DFT results

compound, symmetry, system, theory, remark, result
monoclinic HfO2, P21/c, "complex formed by barium incorporated on the hafnium sublattice and carbon incorporated on the oxygen sublattice (Ba_Hf–C_O), charge +2, on the O site with 3 Hf at 2.04 to 2.14 Å, atom: C with 2 O at 1.30 to 1.33 Å and 2 Hf at 2.39 to 2.65 Å, part of the defect", DFT-r2SCAN, -, Bader charge of C (ground state) 1.14 e
amorphous Al2O3 with 7.2 OH per nm², -, "C atom (in C12H31MoN4; bonded to 3 H and N; C-N 1.47 Å) of reacted Mo(NtBu)2(NMe2)2 (turned into C12H31MoN4 (with H from the slab, on O)), coverage 0.45 per nm²", r2SCAN on r2SCAN+rVV10 geometries, "one small patch, and a learned potential made the glass; the surface is metastable, as it has a lower form; other products may be lower", "Bader charge of C (ground state) 0.30 e; Bader charge of C (with the core hole, counting its charge) -0.80 e; adsorbate's gain of Bader electrons with the core hole (which overstates the charge transfer) 0.07"
"AlN(10-10), with one NH2 on each top Al and one H on each top N", -, "C atom (in C2H5Zn; bonded to 2 H, C and Zn) of the adsorbed product of the step N-H* + ZnEt2 → N-ZnEt* + C2H6, coverage 1.08 per nm²", r2SCAN on r2SCAN+rVV10 geometries, the product may have lower forms, "Bader charge of C (ground state) -0.31 e; Bader charge of C (with the core hole, counting its charge) -1.15 e; adsorbate's gain of Bader electrons with the core hole (which overstates the charge transfer) 0.21"
clean Cu2O(111) surface, -, "C atom (in C8H21N2Si; bonded to 3 H and C; one of 5 alike) of reacted SiH2(NHtBu)2 (split into C8H21N2Si (on Cu and O) and OH (with O from the slab, with no bond to the surface)), surface coverage 0.81 nm⁻²", r2SCAN on r2SCAN+rVV10 geometries, "another termination may be more stable; the surface is metastable, as it has a lower form; includes a rearrangement of the slab; other products may be lower", "Bader charge of C (ground state) -0.02 e; Bader charge of C (with the core hole, counting its charge) -1.12 e; adsorbate's gain of Bader electrons with the core hole (which overstates the charge transfer) 0.17; range of the initial-state C 1s shifts over the like atoms (highest less lowest) 0.36 eV"
"Ge(100)-p(2×2) (clean, buckled dimers)", -, "C atom (in C6H18N3Zr; bonded to 3 H and N; C-N 1.45 Å; one of 5 alike) of the adsorbed product of the step Zr(NMe2)4 → Zr(NMe2)3* + NMe2*, surface coverage 0.78 nm⁻²", r2SCAN on r2SCAN+rVV10 geometries, the product may have lower forms, "Bader charge of C (ground state) 0.43 e; Bader charge of C (with the core hole, counting its charge) -0.72 e; adsorbate's gain of Bader electrons with the core hole (which overstates the charge transfer) 0.29; range of the initial-state C 1s shifts over the like atoms (highest less lowest) 0.22 eV"
Mo(110)-(2×1) with 0.5 ML of O in threefold hollow sites, -, "C atom (in C4H10O3P; bonded to 3 H and C) of reacted BuPO3H2 (split into C4H10O3P (on Mo) and H (on O)), surface coverage 0.55 nm⁻²", r2SCAN on r2SCAN+rVV10 geometries, other products may be lower, Bader charge of C (ground state) -0.03 e
α-cristobalite SiO2(101) surface with 4.9 single silanol groups per nm², -, "C atom (bonded to H and 2 C; one of 3 alike) of intact adsorbed Sc(MeCp)3, surface coverage 0.61 nm⁻²", r2SCAN on r2SCAN+rVV10 geometries, "partly dissociated, with a bond stretched by over 18%", "Bader charge of C (ground state) -0.14 e; Bader charge of C (with the core hole, counting its charge) -1.24 e; adsorbate's gain of Bader electrons with the core hole (which overstates the charge transfer) 0.07; range of the initial-state C 1s shifts over the like atoms (highest less lowest) 0.16 eV"
bare Ta(110) surface, -, "C atom (in C5H5; bonded to H and 2 C, and to Ta of the surface) of the adsorbed product of the step RuCp2 → Ru(C5H5)* + C5H5*, surface coverage 0.81 nm⁻²", r2SCAN on r2SCAN+rVV10 geometries, the product may have lower forms, "Bader charge of C (ground state) -0.24 e; Bader charge of C (with the core hole, counting its charge) -1.26 e; adsorbate's gain of Bader electrons with the core hole (which overstates the charge transfer) 0.90"
bare W(110), -, "C atom (bonded to H and 2 C, and to 2 W of the surface) of intact adsorbed Mo(C6H6)2, coverage 0.88 per nm²", r2SCAN on r2SCAN+rVV10 geometries, "partly dissociated, with a bond stretched by over 18%", "Bader charge of C (ground state) -0.35 e; Bader charge of C (with the core hole, counting its charge) -1.20 e; adsorbate's gain of Bader electrons with the core hole (which overstates the charge transfer) 0.88"
"bare NiSi(010), in the setting Pnma, whose b is the shortest axis", -, "C atom (bonded to H and 2 C, and to Si of the surface) of adsorbed MgCp2 (with a ligand detached from its metal), coverage 0.89 per nm²", r2SCAN on r2SCAN+rVV10 geometries, "the thin slab distorts; the surface is metastable, as it has a lower form; partly dissociated, with a bond stretched by over 18%; at best metastable, as a reacted form is lower", "Bader charge of C (ground state) -0.58 e; Bader charge of C (with the core hole, counting its charge) -1.40 e; adsorbate's gain of Bader electrons with the core hole (which overstates the charge transfer) 0.62"
β-Si3N4(0001) with 6.0 NH2 and 6.0 NH per nm², -, "C atom (in C9H24N3Zr; bonded to 3 H and C; one of 3 alike) of the adsorbed product of the step N-H* + Zr(NEtMe)4 → N-Zr(NEtMe)3* + HNEtMe, coverage 0.67 per nm²", r2SCAN on r2SCAN+rVV10 geometries, the product may have lower forms, "Bader charge of C (ground state) 0.00 e; Bader charge of C (with the core hole, counting its charge) -1.07 e; adsorbate's gain of Bader electrons with the core hole (which overstates the charge transfer) 0.11; range of the initial-state C 1s shifts over the like atoms (highest less lowest) 0.26 eV"
bare Si0.5Ge0.5(100) slab with surface dimers buckled in a p(2 × 2) pattern, -, "C atom (in C8H13Pt; bonded to H, 2 C and Pt) of reacted Pt(MeCp)Me3 (split into C8H13Pt (on Ge and Si) and CH3 (on Si)), surface coverage 0.82 nm⁻²", r2SCAN on r2SCAN+rVV10 geometries, "one random arrangement of the alloy; other products may be lower; less sure, as electrons probably drifted into a level that the hole pulls down", "Bader charge of C (with the core hole, counting its charge) -1.18 e; adsorbate's gain of Bader electrons with the core hole (which overstates the charge transfer) 0.32"
"GaN(0001), with OH on three in four of the top Ga atoms and H2O on the rest", -, "C atom (in C2H6In; bonded to 3 H and In; one of 2 alike) of the adsorbed product of the step O-H* + InMe3 → O-InMe2* + CH4, coverage 0.95 per nm²", r2SCAN on r2SCAN+rVV10 geometries, "the slab has an unscreened polarization field; the surface is metastable, as it has a lower form; the product may have lower forms", "Bader charge of C (ground state) -0.38 e; Bader charge of C (with the core hole, counting its charge) -1.20 e; adsorbate's gain of Bader electrons with the core hole (which overstates the charge transfer) 0.13"
"Si(100)-p(2×2) (clean, buckled dimers)", -, "C atom (bonded to H and 2 C; one of 3 alike) of intact adsorbed phenol, surface coverage 0.85 nm⁻²", r2SCAN on r2SCAN+rVV10 geometries, -, "Bader charge of C (ground state) -0.15 e; Bader charge of C (with the core hole, counting its charge) -1.23 e; adsorbate's gain of Bader electrons with the core hole (which overstates the charge transfer) 0.33; range of the initial-state C 1s shifts over the like atoms (highest less lowest) 0.30 eV"
pristine (10-10)-oriented slab of wurtzite-phase ZnO, -, "C atom (in CH3O; bonded to 3 H and O) of the adsorbed product of the step MeOH → OMe* + H* (MeOH dissociates at a bond to H), surface coverage 0.75 nm⁻²", r2SCAN on r2SCAN+rVV10 geometries, the product may have lower forms, "Bader charge of C (ground state) 0.54 e; Bader charge of C (with the core hole, counting its charge) -0.58 e; adsorbate's gain of Bader electrons with the core hole (which overstates the charge transfer) 0.19"
hydroxylated anatase TiO2(001) surface (4.7 terminal OH/nm²), -, "C atom (in C6H16N2Ti; bonded to 3 H and N; 2.3 Å above the adsorbate-free surface's top heavy atom) of the adsorbed product of the step O-H* + O-Ti(NEtMe)3* → (O)2Ti(NEtMe)2* + HNEtMe (earlier: Ti(NEtMe)4 binds at O-H and loses NEtMe as HNEtMe), surface coverage 0.78 nm⁻²", r2SCAN on r2SCAN+rVV10 geometries, the real surface's full reconstruction is left out; the product may have lower forms, "Bader charge of C (ground state) 0.37 e; Bader charge of C (with the core hole, counting its charge) -0.79 e; adsorbate's gain of Bader electrons with the core hole (which overstates the charge transfer) 0.15"
bare Al(111) surface, -, "C atom (in C6H7; bonded to 3 C, and to Al of the surface) of reacted Pt(MeCp)Me3 (split into C3H9Pt (on Al) and C6H7 (on Al)), surface coverage 0.91 nm⁻²", r2SCAN on r2SCAN+rVV10 geometries, other products may be lower, Bader charge of C (ground state) -0.21 e
4H-SiC, P63mc, "complex formed by titanium incorporated on the silicon sublattice and an interstitial fluorine atom (Ti_Si–F_i), 4H polytype, charge +1, on the Si site with 4 C at 1.88 to 1.89 Å, atom: C with 1 F at 1.45 Å and 3 Si at 1.87 Å, 1.4 Å from the defect", DFT-r2SCAN, -, Bader charge of C (ground state) -1.49 e; change in the Bader charge of C (from the perfect crystal) 1.24 e
hydroxylated hexagonal La2O3(0001) (10.0 OH/nm²), -, "C atom (in C4H10Al; bonded to 3 H and C; one of 2 alike) of the adsorbed product of the step O-H* + AlEt3 → O-AlEt2* + C2H6, surface coverage 0.83 nm⁻²", r2SCAN on r2SCAN+rVV10 geometries, "one of several forms of this termination; the surface is metastable, as it has a lower form; the product may have lower forms; a little less sure, as it converged slowly", "Bader charge of C (with the core hole, counting its charge) -1.06 e; adsorbate's gain of Bader electrons with the core hole (which overstates the charge transfer) 0.09"
bare Rh(111) surface, -, "C atom (bonded to H, 2 C and Co, and to Rh of the surface) of intact adsorbed CoCp2, surface coverage 1.01 nm⁻²", r2SCAN on r2SCAN+rVV10 geometries, "partly dissociated, with a bond stretched by over 18%; includes a rearrangement of the slab", "Bader charge of C (ground state) -0.11 e; Bader charge of C (with the core hole, counting its charge) -1.06 e; adsorbate's gain of Bader electrons with the core hole (which overstates the charge transfer) 0.95"
hydroxylated MgO(111) substrate with 13.1 × 10¹⁴ bridging OH groups/cm², -, "C atom (bonded to 3 H and N; C-N 1.44 Å; one of 2 alike) of intact adsorbed Hf(NMe2)4, surface coverage 1.09 nm⁻²", r2SCAN on r2SCAN+rVV10 geometries, -, "Bader charge of C (ground state) 0.51 e; Bader charge of C (with the core hole, counting its charge) -0.69 e; adsorbate's gain of Bader electrons with the core hole (which overstates the charge transfer) 0.13; range of the initial-state C 1s shifts over the like atoms (highest less lowest) 0.12 eV"
OH-terminated amorphous Ta2O5 (4.7 OH nm⁻²), -, "C atom (in C6H18N3Ta; bonded to 3 H and N; one of 6 alike) of the adsorbed product of the step O-H* + O-Ta(NMe2)4* → (O)2Ta(NMe2)3* + HNMe2 (earlier: Ta(NMe2)5 binds at O-H and loses NMe2 as HNMe2), surface coverage 0.79 nm⁻²", r2SCAN on r2SCAN+rVV10 geometries, "one small patch, and a learned potential made the glass; the surface is metastable, as it has a lower form; the product may have lower forms", "Bader charge of C (ground state) 0.34 e; Bader charge of C (with the core hole, counting its charge) -0.72 e; adsorbate's gain of Bader electrons with the core hole (which overstates the charge transfer) 0.11; range of the initial-state C 1s shifts over the like atoms (highest less lowest) 0.76 eV"
"TiN(111), with a full layer of NH in the places of the next N", -, "C atom (in C2H6Al; bonded to 3 H and Al; one of 2 alike) of the adsorbed product of the step N-H* + AlMe3 → N-AlMe2* + CH4, coverage 1.08 per nm²", r2SCAN on r2SCAN+rVV10 geometries, an idealized termination; the product may have lower forms, Bader charge of C (ground state) -0.65 e; range of the initial-state C 1s shifts over the like atoms (highest less lowest) 0.09 eV
bare Ru(0001) surface, -, "C atom (bonded to 3 H and C; one of 4 alike) of intact adsorbed Hf(OEt)4, surface coverage 0.63 nm⁻²", r2SCAN on r2SCAN+rVV10 geometries, -, "Bader charge of C (ground state) -0.02 e; Bader charge of C (with the core hole, counting its charge) -1.09 e; adsorbate's gain of Bader electrons with the core hole (which overstates the charge transfer) 0.43; range of the initial-state C 1s shifts over the like atoms (highest less lowest) 0.63 eV"
monoclinic ZrO2(-111) hydroxylated to 4.5 bridged OH groups/nm², -, "C atom (bonded to 3 H and N; the higher in binding energy of 2 such) of intact adsorbed 1,3-dimethylimidazol-2-ylidene, surface coverage 0.75 nm⁻²", r2SCAN on r2SCAN+rVV10 geometries, a bond of the surface opens, "Bader charge of C (ground state) 0.37 e; Bader charge of C (with the core hole, counting its charge) -0.74 e; adsorbate's gain of Bader electrons with the core hole (which overstates the charge transfer) 0.11"
bare Cu(111) surface, -, "C atom (bonded to O and 3 C) of intact adsorbed tBuOH, surface coverage 1.14 nm⁻²", r2SCAN on r2SCAN+rVV10 geometries, -, Bader charge of C (ground state) 0.46 e
bare Ti(0001) surface, -, "C atom (in C3H7O; bonded to H, O and 2 C) of reacted iPrOH (split into C3H7O (on Ti) and H (on Ti)), surface coverage 0.84 nm⁻²", r2SCAN on r2SCAN+rVV10 geometries, other products may be lower, "Bader charge of C (ground state) 0.41 e; Bader charge of C (with the core hole, counting its charge) -0.64 e; adsorbate's gain of Bader electrons with the core hole (which overstates the charge transfer) 0.45"
bare Pt(111) surface, -, "C atom (in C9H15Pt; bonded to 3 H and Pt; 5.8 Å above the adsorbate-free surface's top heavy atom; one of 2 alike) of the adsorbed product of the step Pt(MeCp)Me3 → C9H15Pt* + H* (Pt(MeCp)Me3 dissociates at a C-H bond of the ring's methyl), surface coverage 0.94 nm⁻²", r2SCAN on r2SCAN+rVV10 geometries, "the program warned about the relaxation's electronic state; the product may have lower forms; a charge-transfer final state, so the main line may lie higher", "Bader charge of C (with the core hole, counting its charge) -1.05 e; adsorbate's gain of Bader electrons with the core hole (which overstates the charge transfer) 0.84"
OH-terminated amorphous InGaZnO4 (6.9 OH nm⁻²), -, "C atom (in C6H14O2Ti; bonded to 3 H and C; one of 4 alike) of the adsorbed product of the step O-H* + O-Ti(OiPr)3* → (O)2Ti(OiPr)2* + iPrOH (earlier: Ti(OiPr)4 binds at O-H and loses OiPr as iPrOH), surface coverage 0.86 nm⁻²", r2SCAN on r2SCAN+rVV10 geometries, "one small patch, and a learned potential made the glass; the surface is metastable, as it has a lower form; the product may have lower forms", "Bader charge of C (ground state) 0.01 e; Bader charge of C (with the core hole, counting its charge) -1.10 e; adsorbate's gain of Bader electrons with the core hole (which overstates the charge transfer) 0.12; range of the initial-state C 1s shifts over the like atoms (highest less lowest) 0.33 eV"
clean c-TaN(100) with a distorted structure, -, "C atom (bonded to 3 C) of intact adsorbed Pt(MeCp)Me3, surface coverage 0.65 nm⁻²", r2SCAN on r2SCAN+rVV10 geometries, "the thin slab distorts; the surface is metastable, as it has a lower form; partly dissociated, with a bond stretched by over 18%", "Bader charge of C (ground state) -0.07 e; Bader charge of C (with the core hole, counting its charge) -1.21 e; adsorbate's gain of Bader electrons with the core hole (which overstates the charge transfer) 0.64"
bare Pd(111) surface, -, "C atom (in C2H5Al; bonded to 2 H, C and Al) of reacted AlEt3 (split into C2H5Al (on Pd) and 2 × C2H5 (on Pd)), surface coverage 0.95 nm⁻²", r2SCAN on r2SCAN+rVV10 geometries, other products may be lower, "Bader charge of C (ground state) -0.70 e; Bader charge of C (with the core hole, counting its charge) -1.30 e; adsorbate's gain of Bader electrons with the core hole (which overstates the charge transfer) 0.68"
additional C atom in a-Ir45Ta55, -, "in one cell, at the highest saddle of the easiest endless path, with nearby atoms Ir 1.99, Ta 2.07, Ta 2.22, Ta 2.24, Ta 2.45 Å away", DFT-r2SCAN, a learned potential made the glass, Bader charge of C -1.33 e; rough partial volume of C 5.9 Å³; largest displacement of a host atom (one of Ir) 0.57 Å